Calculated properties

Compound; Case; Method; Ti-F distance (bond that the reaction breaks) [Å]; Ti-F Mayer bond order (bond that the reaction breaks); H-S distance (bond that the reaction breaks) [Å]; H-S Mayer bond order (bond that the reaction breaks); Ti-S distance (bond that the reaction forms) [Å]; Ti-S Mayer bond order (bond that the reaction forms)
reactant complex (RC) of the protolysis TiF4(g) + CH3SH(g) → Ti(CH3S)F3(g) + HF(g); singlet; ωB97X-D3(BJ); 1.77; 0.92; 1.34; 0.96; 2.74; 0.39